Simulation summary

With r²SCAN, we obtain for Hf3RhAu2Al3 (P-62m) a wavelength (dip in reflectance) of 480 nm and a reflectance (dip in reflectance) of 44 %.
With r²SCAN, we obtain for MgInGa (F-43m) a wavelength (dip in reflectance) of 420 nm and a reflectance (dip in reflectance) of 67 %.